rhombohedral In<sub>2</sub>B<sub>2</sub>PSb<sub>3</sub> (R3m) by PET-OMAD-S (machine-learned potential) -> volume 22.1 Å^3/atom
monoclinic K<sub>2</sub>Li<sub>4</sub>Ac<sub>2</sub>BiSb<sub>3</sub> (Cm) by r²SCAN -> formation enthalpy -0.96 eV/atom
hexagonal Fe<sub>5</sub>Si (P-62m) by PET-OMat-S (machine-learned potential) (remark: without LO-TO splitting) -> ω<sub>max</sub>(Γ) 354 cm-1
tetragonal HfV<sub>2</sub>WO<sub>10</sub> (P4) by PBEsol (remark: doubtful) -> direction-averaged hole mass m<sub>h</sub> (harmonic mean) 0.585 m_e
CsRbMgCrH6 (P3m1), spins alternating (10-10) planes by r2SCAN+rVV10 -> volume 16.4 Å^3/atom
tetragonal Cu<sub>2</sub>AuIn (P4/mmm) by PBEsol -> θ<sub>D</sub>^el 239.2 K
RbMgAuTe2 (I-4m2) by HSE06 -> volume 31.6 Å^3/atom
Au4TeSeS6 (P1) by LAK (remark: doubtful) -> direction-averaged hole mass m<sub>h</sub> (harmonic mean) 1.125 m_e
Ba2TlSbO6 (P4/mmm), P4/mmm order with 33% unlike pairs by r²SCAN -> energy relative to the Fm-3m ordering 69.00 meV per atom
orthorhombic Ta<sub>2</sub>O<sub>5</sub> (Pnma) by BEEF-vdW -> median optical transition energy E<sub>med</sub> 7.105 eV
trigonal BiGaSeO<sub>6</sub> (P312) by r²SCAN -> CBM effective mass 0.77 m_e
Li3SbTe4 (Cmmm) by PBEsol -> formation enthalpy -0.51 eV/atom